ZnSiO3(100) (C2/m) (19.9 Å thick film) was studied in DFT (PBE), where its surface energy per unit area equals 1.4 J m-2.
Sb substituting for Ge in SnGe (P63mc) (1 in 18) was studied in DFT (PBEsol) (remark: doubtful), where its DOS near EF (about ±0.4 eV) equals 0.150 states/eV per atom.
Within DFT (PBEsol), FeB-type TiSi(100) (6.5 Å thick film) (remark: doubtful) is found to have a DOS near EF (about ±0.2 eV) of 0.552 states/eV per atom.
Bi_Te in In4TeSeS2 (P3m1) (substitution level 1/4) was studied in DFT-LDA (remark: doubtful: the moment doesn't fit the electron count, so bands are partly filled on this k-mesh), where its total magnetization of the cell equals 0.667 Bohr magnetons and its maximum local spin moment equals 0.334 Bohr magnetons.